Simulation summary

compound & symmetry & case & experimental value & functional & result \\
\hline
Ba2 Ca1 Ru1 S6 & I4/m & - & - & MACE-MPA-0 (machine-learned potential) & lowest optical phonon at the zone centre (negative if imaginary) -105.7 cm⁻¹ \\
F3 Ni1 O1 & C2/m & uniaxially strained by -0.8% along [010] & - & rVV10 & volume 12.2 Å³/atom \\
sulfur (S) & I4/mmm & - & S (orthorhombic, Fddd): bulk modulus = 7.7 GPa & rVV10 & bulk modulus 28 GPa \\
Na1 Sc1 Te2 & R-3m & - & - & PBEsol & formation energy -1.19 eV/atom \\